DFT results

According to r²SCAN, a substitutional platinum atom in diamond-cubic germanium (0 charge state, lattice parameters fixed at experimental values) (remark: such values missed their lab check; the ground state's spin is unsure; one k-point can split like atoms by about 0.3 eV) has an initial-state Ge 2p core-level binding-energy shift relative to the perfect crystal (single atom 2.4 Å from the defect center, lower value of the 2 inequivalent sites at that distance) of -0.72 eV, a mean Ge 2p BE shift vs. defect-free bulk in the initial-state approximation (3 atoms 2.4 Å from the defect centre, higher-valued of 2 groups at this distance) of -0.02 eV, an initial-state ΔE$_B$(Ge 2p) w.r.t. perfect crystal (avg. of 3 atoms at r = 3.9 Å from defect center, lower-valued of 2 site types at this r) of -0.17 eV, a mean Ge 2p BE shift vs. defect-free bulk in the initial-state approximation (6 atoms 3.9 Å from the defect centre, higher-valued of 2 groups at this distance) of 0.03 eV, an initial-state contribution to the Ge 2p XPS binding-energy shift from the pristine crystal, averaged over 3 atoms 4.2 Å from the defect centre of -0.18 eV and an initial-state Ge 2p BE shift vs. pristine bulk (one atom, 4.9 Å from defect center) of -0.07 eV.